Calculated properties

| compound | functional | remark | result |
|---|---|---|---|
| interface of In<sub>x</sub>Ga<sub>1−x</sub>As (x = 0.375) with In<sub>x</sub>Ga<sub>1−x</sub>P (x = 0.625) on a (001) In<sub>0.375</sub>Ga<sub>0.625</sub>As substrate | HSE06+SOC | - | conduction band step from In<sub>0.375</sub>Ga<sub>0.625</sub>As to In<sub>0.625</sub>Ga<sub>0.375</sub>P 0.391 eV; valence band step from In<sub>0.625</sub>Ga<sub>0.375</sub>P to In<sub>0.375</sub>Ga<sub>0.625</sub>As 0.368 eV; computed E<sub>g</sub>(In<sub>0.375</sub>Ga<sub>0.625</sub>As) 0.743 eV; computed E<sub>g</sub>(In<sub>0.625</sub>Ga<sub>0.375</sub>P) 1.50 eV |
| interface of Al<sub>x</sub>Ga<sub>1−x</sub>As (x = 0.5625) with GaAs on a (001) Al<sub>0.9375</sub>Ga<sub>0.0625</sub>As substrate | HSE06+SOC | - | conduction band step from Al<sub>0.5625</sub>Ga<sub>0.4375</sub>As to GaAs -0.337 eV; valence band step from GaAs to Al<sub>0.5625</sub>Ga<sub>0.4375</sub>As -0.339 eV; computed E<sub>g</sub>(Al<sub>0.5625</sub>Ga<sub>0.4375</sub>As) 1.95 eV; computed E<sub>g</sub>(GaAs) 1.27 eV |
| In0.1875Ga0.8125N/Al0.375Ga0.625N on GaN(0001) | HSE06+SOC | - | conduction band step from In<sub>0.1875</sub>Ga<sub>0.8125</sub>N to Al<sub>0.375</sub>Ga<sub>0.625</sub>N 0.946 eV; computed E<sub>g</sub>(In<sub>0.1875</sub>Ga<sub>0.8125</sub>N) 2.39 eV; computed E<sub>g</sub>(Al<sub>0.375</sub>Ga<sub>0.625</sub>N) 3.88 eV |
| interface of AlAs<sub>1−x</sub>P<sub>x</sub> (x = 0.1875) with In<sub>0.0625</sub>Al<sub>0.5</sub>Ga<sub>0.4375</sub>As<sub>0.8125</sub>P<sub>0.1875</sub> on a (001) In<sub>0.125</sub>Ga<sub>0.875</sub>As substrate | HSE06+SOC | - | conduction band step from AlAs<sub>0.8125</sub>P<sub>0.1875</sub> to In<sub>0.0625</sub>Al<sub>0.5</sub>Ga<sub>0.4375</sub>As<sub>0.8125</sub>P<sub>0.1875</sub> 0.261 eV; valence band step from In<sub>0.0625</sub>Al<sub>0.5</sub>Ga<sub>0.4375</sub>As<sub>0.8125</sub>P<sub>0.1875</sub> to AlAs<sub>0.8125</sub>P<sub>0.1875</sub> -0.283 eV; computed E<sub>g</sub>(AlAs<sub>0.8125</sub>P<sub>0.1875</sub>) 1.88 eV; computed E<sub>g</sub>(In<sub>0.0625</sub>Al<sub>0.5</sub>Ga<sub>0.4375</sub>As<sub>0.8125</sub>P<sub>0.1875</sub>) 1.85 eV |
| Si/Si0.8125Ge0.1875 on Si0.6875Ge0.3125(001) | HSE06+SOC | - | conduction band step from Si to Si<sub>0.8125</sub>Ge<sub>0.1875</sub> 0.145 eV; valence band step from Si<sub>0.8125</sub>Ge<sub>0.1875</sub> to Si -0.0931 eV; computed E<sub>g</sub>(Si) 0.918 eV; computed E<sub>g</sub>(Si<sub>0.8125</sub>Ge<sub>0.1875</sub>) 0.969 eV |
| interface of MgS with Si<sub>1−x</sub>Ge<sub>x</sub> (x = 0.875) on a (110) GaAs substrate | HSE06+SOC | this method failed a lab check: barrier for electrons | conduction band step from MgS to Si<sub>0.125</sub>Ge<sub>0.875</sub> -0.537 eV |
| interface of Si<sub>0.6875</sub>Ge<sub>0.21875</sub>Sn<sub>0.09375</sub> with Si<sub>1−x</sub>Ge<sub>x</sub> (x = 0.5) on a (110) Si<sub>0.6875</sub>Ge<sub>0.21875</sub>Sn<sub>0.09375</sub> substrate | HSE06+SOC | - | conduction band step from Si<sub>0.6875</sub>Ge<sub>0.21875</sub>Sn<sub>0.09375</sub> to Si<sub>0.5</sub>Ge<sub>0.5</sub> 0.117 eV; valence band step from Si<sub>0.5</sub>Ge<sub>0.5</sub> to Si<sub>0.6875</sub>Ge<sub>0.21875</sub>Sn<sub>0.09375</sub> -0.0187 eV; computed E<sub>g</sub>(Si<sub>0.6875</sub>Ge<sub>0.21875</sub>Sn<sub>0.09375</sub>) 0.878 eV; computed E<sub>g</sub>(Si<sub>0.5</sub>Ge<sub>0.5</sub>) 0.976 eV |
| interface of In<sub>x</sub>Ga<sub>1−x</sub>As (x = 0.3125) with Al<sub>0.8125</sub>Ga<sub>0.1875</sub>As<sub>0.8125</sub>P<sub>0.1875</sub> on a (001) GaAs substrate | HSE06+SOC | - | conduction band step from In<sub>0.3125</sub>Ga<sub>0.6875</sub>As to Al<sub>0.8125</sub>Ga<sub>0.1875</sub>As<sub>0.8125</sub>P<sub>0.1875</sub> 0.421 eV; valence band step from Al<sub>0.8125</sub>Ga<sub>0.1875</sub>As<sub>0.8125</sub>P<sub>0.1875</sub> to In<sub>0.3125</sub>Ga<sub>0.6875</sub>As 0.647 eV; computed E<sub>g</sub>(In<sub>0.3125</sub>Ga<sub>0.6875</sub>As) 0.878 eV; computed E<sub>g</sub>(Al<sub>0.8125</sub>Ga<sub>0.1875</sub>As<sub>0.8125</sub>P<sub>0.1875</sub>) 1.95 eV |
| interface of Hg<sub>x</sub>Cd<sub>1−x</sub>S (x = 0.1875) with MgSe on a (001) InP substrate | HSE06+SOC | - | conduction band step from Hg<sub>0.1875</sub>Cd<sub>0.8125</sub>S to MgSe 1.45 eV; valence band step from MgSe to Hg<sub>0.1875</sub>Cd<sub>0.8125</sub>S 0.342 eV; computed E<sub>g</sub>(Hg<sub>0.1875</sub>Cd<sub>0.8125</sub>S) 1.73 eV; computed E<sub>g</sub>(MgSe) 3.52 eV |
| interface of AlSb with In<sub>x</sub>Ga<sub>1−x</sub>As (x = 0.875) on a (001) InP<sub>0.75</sub>Sb<sub>0.25</sub> substrate | HSE06+SOC | - | conduction band step from AlSb to In<sub>0.875</sub>Ga<sub>0.125</sub>As -1.29 eV; valence band step from In<sub>0.875</sub>Ga<sub>0.125</sub>As to AlSb 0.259 eV; computed E<sub>g</sub>(AlSb) 1.35 eV; computed E<sub>g</sub>(In<sub>0.875</sub>Ga<sub>0.125</sub>As) 0.320 eV |
| interface of GaP with In<sub>0.0625</sub>Al<sub>0.1875</sub>Ga<sub>0.75</sub>P on a (110) GaP substrate | HSE06+SOC | - | conduction band step from GaP to In<sub>0.0625</sub>Al<sub>0.1875</sub>Ga<sub>0.75</sub>P -0.126 eV; valence band step from In<sub>0.0625</sub>Al<sub>0.1875</sub>Ga<sub>0.75</sub>P to GaP 0.0597 eV; computed E<sub>g</sub>(GaP) 2.22 eV; computed E<sub>g</sub>(In<sub>0.0625</sub>Al<sub>0.1875</sub>Ga<sub>0.75</sub>P) 2.15 eV |
| interface of Hg<sub>x</sub>Mg<sub>1−x</sub>S (x = 0.6875) with Hg<sub>x</sub>Zn<sub>1−x</sub>S (x = 0.6875) on a (001) MgS<sub>0.3125</sub>Se<sub>0.6875</sub> substrate | HSE06+SOC | - | conduction band step from Hg<sub>0.6875</sub>Mg<sub>0.3125</sub>S to Hg<sub>0.6875</sub>Zn<sub>0.3125</sub>S -0.146 eV; valence band step from Hg<sub>0.6875</sub>Zn<sub>0.3125</sub>S to Hg<sub>0.6875</sub>Mg<sub>0.3125</sub>S -0.205 eV; computed E<sub>g</sub>(Hg<sub>0.6875</sub>Mg<sub>0.3125</sub>S) 1.33 eV; computed E<sub>g</sub>(Hg<sub>0.6875</sub>Zn<sub>0.3125</sub>S) 0.981 eV |
| interface of InAs<sub>1−x</sub>Sb<sub>x</sub> (x = 0.8125) with InAs<sub>1−x</sub>Sb<sub>x</sub> (x = 0.6875) on a (001) InP<sub>0.125</sub>Sb<sub>0.875</sub> substrate | HSE06+SOC | a layer has next to no gap | conduction band step from InAs<sub>0.1875</sub>Sb<sub>0.8125</sub> to InAs<sub>0.3125</sub>Sb<sub>0.6875</sub> -0.123 eV; valence band step from InAs<sub>0.3125</sub>Sb<sub>0.6875</sub> to InAs<sub>0.1875</sub>Sb<sub>0.8125</sub> 0.0147 eV; computed E<sub>g</sub>(InAs<sub>0.1875</sub>Sb<sub>0.8125</sub>) -0.0218 eV; computed E<sub>g</sub>(InAs<sub>0.3125</sub>Sb<sub>0.6875</sub>) -0.130 eV |
| interface of Si with Si<sub>1−x</sub>Ge<sub>x</sub> (x = 0.53125) on a (001) Si<sub>0.6875</sub>Ge<sub>0.3125</sub> substrate | HSE06+SOC | - | conduction band step from Si to Si<sub>0.46875</sub>Ge<sub>0.53125</sub> 0.385 eV; valence band step from Si<sub>0.46875</sub>Ge<sub>0.53125</sub> to Si -0.392 eV; computed E<sub>g</sub>(Si) 0.918 eV; computed E<sub>g</sub>(Si<sub>0.46875</sub>Ge<sub>0.53125</sub>) 0.911 eV |
| β-AlGaO3/β-Al0.75In0.25GaO3 on β-Ga2O3(001) | a dielectric-dependent hybrid+SOC | - | conduction band step from β-AlGaO<sub>3</sub> to β-Al<sub>0.75</sub>In<sub>0.25</sub>GaO<sub>3</sub> -0.484 eV; computed E<sub>g</sub>(β-AlGaO<sub>3</sub>) 6.04 eV; computed E<sub>g</sub>(β-Al<sub>0.75</sub>In<sub>0.25</sub>GaO<sub>3</sub>) 5.50 eV |
| interface of In<sub>x</sub>Al<sub>1−x</sub>N (x = 0.0625) with Al<sub>x</sub>Ga<sub>1−x</sub>N (x = 0.5) on a (0001) GaN substrate | HSE06+SOC | - | conduction band step from In<sub>0.0625</sub>Al<sub>0.9375</sub>N to Al<sub>0.5</sub>Ga<sub>0.5</sub>N -0.390 eV; computed E<sub>g</sub>(In<sub>0.0625</sub>Al<sub>0.9375</sub>N) 4.72 eV; computed E<sub>g</sub>(Al<sub>0.5</sub>Ga<sub>0.5</sub>N) 4.12 eV |